Q: What does DFT-HSE06 give for Pd1 Si1 Zr1 (P-62m, no. 189) (remark: doubtful: it includes the strain energy of another functional's geometry)?
A: The formation enthalpy is -1.10 eV/atom.

Task: estimate the DFT-HSE06 result for Sc2AsBi (P4/mmm).
Answer: formation enthalpy -1.13 eV/atom

Task: estimate the rev-vdW-DF2 result for AgCu2Sn5 (Cm) (remark: doubtful: it includes the strain energy of another functional's geometry).
Answer: formation enthalpy 0.14 eV/atom

Q: What does MS1 give for Co3 Cu3 Pt1 (R3m, no. 160) (remark: doubtful: it includes the strain energy of another functional's geometry)?
A: The formation enthalpy is 0.02 eV/atom.

Q: What does PET-OMAD-S (machine-learned potential) give for Cs1 Sc1 Te2 (Ama2, no. 40)?
A: The formation enthalpy is -1.11 eV/atom.

Q: What does DFT-r2SCAN give for Cu6 Rh1 (Fmmm, no. 69)?
A: The formation enthalpy is 0.08 eV/atom.

Task: estimate the DFT-r2SCAN result for As4 S1 Sc5 (I4/mmm, no. 139).
Answer: formation enthalpy -1.74 eV/atom

Task: estimate the DFT-PBEsol result for Hf2 O8 V1 Zr1 (Pmm2, no. 25).
Answer: formation enthalpy -3.14 eV/atom

Task: estimate the DFT-r2SCAN result for MgCdHg2Se4 (P3m1) (P3m1 order with 10% unlike pairs).
Answer: formation enthalpy -0.67 eV/atom

Task: estimate the DFT (LDA) result for Fe4 Ge1 Hf5 (P4/mmm, no. 123) (remark: doubtful: it includes the strain energy of another functional's geometry).
Answer: formation enthalpy -0.42 eV/atom

Task: estimate the DFT-HSE06 result for Co5 Zr1 (F-43m, no. 216).
Answer: formation enthalpy -0.20 eV/atom

Q: What does DFT (LDA) give for Hf2 K1 La1 O6 (Amm2, no. 38) (remark: doubtful: it includes the strain energy of another functional's geometry)?
A: The formation enthalpy is -3.66 eV/atom.

Task: estimate the DFT-r2SCAN result for CuSbTe (Pmn21).
Answer: formation enthalpy 0.01 eV/atom

Q: What does DFT-PBEsol give for PtC2O4 (P21/c)?
A: The formation enthalpy is -0.84 eV/atom.

Task: estimate the DFT-HSE06 result for B2 Bi1 O7 Sb1 Sr1 (R3, no. 146).
Answer: formation enthalpy -2.12 eV/atom

Task: estimate the PET-OMAD-S (machine-learned potential) result for Ge1 Pt6 Si2 (Cmmm, no. 65).
Answer: formation enthalpy -0.63 eV/atom

Q: What does rev-vdW-DF2 give for Mo1 Te6 Ti2 (P-6m2, no. 187)?
A: The formation enthalpy is -0.47 eV/atom.

Task: estimate the PET-OMat-S (machine-learned potential) result for Au2 Ga1 In1 Y4 (R-3m, no. 166).
Answer: formation enthalpy -0.70 eV/atom

Q: What does DFT-PBEsol give for Ru3Ni3GeSi5 (P4mm)?
A: The formation enthalpy is -0.49 eV/atom.

Task: estimate the PET-OMat-S+D3(BJ) (machine-learned potential) result for Cu2 Hg1 S1 Se3 Sn1 (Cm, no. 8).
Answer: formation enthalpy -0.26 eV/atom

Task: estimate the DFT-r2SCAN result for Mn1 Pb4 Se4 Te1 (I-4, no. 82).
Answer: formation enthalpy -0.62 eV/atom

Q: What does PBEsol+SOC give for LiZr2Mo (P4/mmm) (remark: doubtful: it includes the strain energy of another functional's geometry)?
A: The formation enthalpy is 0.11 eV/atom.

Task: estimate the DFT-r2SCAN result for Au1 Ba1 Sc1 Se3 (P2₁/m, no. 11).
Answer: formation enthalpy -1.62 eV/atom

Task: estimate the DFT-r2SCAN result for Cu4 S1 Se1 Si2 Te4 (Cm, no. 8).
Answer: formation enthalpy -0.17 eV/atom

Q: What does rev-vdW-DF2 give for Ge1 Te3 (P2₁/m, no. 11)?
A: The formation enthalpy is 0.02 eV/atom.

Q: What does RPA@r2SCAN give for Rh4NiSi2 (R-3m)?
A: The formation enthalpy is -0.52 eV/atom.

Q: What does DFT-HSE06 give for Ca2 Ge2 Ir3 P2 Pd1 (C2, no. 5) (remark: doubtful: it includes the strain energy of another functional's geometry)?
A: The formation enthalpy is -0.85 eV/atom.

Task: estimate the PET-OMAD-S (machine-learned potential) result for C1 Si1 Zr2 (P6₃/mmc, no. 194).
Answer: formation enthalpy -0.86 eV/atom

Task: estimate the DFT-PBEsol result for Co4 Mn1 Pd1 (P3m1, no. 156) (remark: doubtful).
Answer: formation enthalpy 0.09 eV/atom

Q: What does MACE-MPA-0 (machine-learned potential) give for Fe1 La1 Si3 (I4mm, no. 107)?
A: The formation enthalpy is -0.61 eV/atom.

Task: estimate the r2SCAN+D3(BJ) result for AgAuI4 (C2/m).
Answer: formation enthalpy -0.33 eV/atom

Q: What does PET-OMat-S (machine-learned potential) give for Au1 Sn3 Sr1 (I4mm, no. 107)?
A: The formation enthalpy is -0.43 eV/atom.